Simulation summary

At the DFT (PBEsol) level, CsKNH5 (space group Cm) shows a shear modulus (Hill average) of 3.71 GPa, a Young's modulus (Hill average) of 10.01 GPa, a highest zone-centre vibration of the computed cell of 3121 cm⁻¹, a Poisson's ratio (Hill average) of 0.348, a longitudinal speed of sound in a polycrystal of 2.632 km/s and a transverse speed of sound in a polycrystal of 1.272 km/s.

At the vdW-DF3-opt1 level, ε1-Cu3Ge (space group Pmmn) shows a density of states within about 0.2 eV of the Fermi level of 0.278 states/eV per atom.

According to r2SCAN+rVV10, a Cd dopant on a Co site (CdCo) in TiCoSi (space group P-62m) (1 in 9) has a density of states within about 0.4 eV of the Fermi level of 0.630 states/eV per atom.

According to HLE17, a neutral Ca interstitial in Ca3Mg3In8 (space group C2/m) (28-atom cell) has a density of states within about 0.4 eV of the Fermi level of 0.420 states/eV per atom.

At the DFT (LDA) level, RuCo5Cu2 (space group P-6m2) shows a density of states within about 0.4 eV of the Fermi level of 1.128 states/eV per atom, a spin polarisation near the Fermi level of -22.88 % and a largest spin moment on one atom of 1.517 μB.

At the optB88-vdW level, a sheet of InRhF6 (space group C2/m) (2 layers) shows an electron affinity of 5.98 eV.

According to DFT (PBEsol), the (311) surface plane of Pd (3.5 Å film) has a density of states within about 0.2 eV of the Fermi level of 2.041 states/eV per atom.

According to DFT (r2SCAN), a Fe dopant on a Co site (FeCo) in NbIrCo2 (space group P4/mmm) (1 in 16) (remark: doubtful) has a substitution energy of -0.69 eV.

At the hybrid DFT (HSE06) level, a Sn dopant on a P site (SnP) (site 2 of 5) in Ga5AlP5Sb (space group Pmm2) (10% Sn) shows a theoretical gap between filled and empty levels of 0.000 eV.

At the mBEEF level, the (100) surface of Sr2Pt2Sn (space group C2/c) (9.8 Å film) shows a work function of 2.75 eV.

According to optB88-vdW, TiPtPd2 (space group P4/mmm) (remark: doubtful: the average over energy may be far from the value at the Fermi level itself, and can even change the other way) has a density of states within about 0.4 eV of the Fermi level of 0.700 states/eV per atom.

According to hybrid DFT (HSE06), the (110) surface plane of ordered In0.5Ga0.5Sb (space group I-42d) (8.9 Å film) has a surface energy of 0.46 J/m².

According to hybrid DFT (HSE06), the (11-20) surface plane of RbIrTe2 (space group R-3m) (8.2 Å film) has a theoretical smallest direct gap of 0.995 eV.

At the OFR2 level, CoAg3Cu2 (space group C2/m) (remark: doubtful: it includes the strain energy of another functional's geometry) shows an energy of formation of 0.22 eV per atom.

At the hybrid DFT (HSE06) level, a (11-20) film of SrCuAs (about 8 Å thick (on the ordered crystal's own axes), with Sb for the outermost As) shows a theoretical band gap of 0.21 eV.

According to r2SCAN+rVV10, a neutral Rh vacancy (VRh) (next to 4 Mg, 6 Rh and 4 Ti) in MgTi2Rh3 (space group P4/mmm) (24-atom cell, from the pure elements) (remark: doubtful: it includes the strain energy of another functional's geometry) has a defect formation energy of 2.51 eV.